Calculated properties

compound  system  method  remark  elastic stiffness constant C44 [GPa]  elastic stiffness constant C55 [GPa]  elastic stiffness constant C66 [GPa]
Pca2₁ ZrO2 with 6.25% Ce on the cation sites  (111)-oriented film, ε = -1% (biaxial), one Zr30Ce2O64 special quasirandom structure, monodomain, x1 along the long cell axis, x3 along P referenced to fluorite  r2SCAN+rVV10  not checked against measurements  86  89  124
polar Pca2₁ phase of ZrO2 with 6.25 cat.% Y and compensating vacancies on 1.56% of O sites  (001)-oriented film, ε = 0% (biaxial), one Zr30Y2O63 special quasirandom structure, monodomain, x1 along the long cell axis, x3 along P referenced to fluorite  DFT (LDA)  not checked against measurements  80  80  114